Calculated properties

Within r²SCANh, O16 Sc1 Ti7 Tl1 (P1) is found to have a volume of 15 Å³/atom.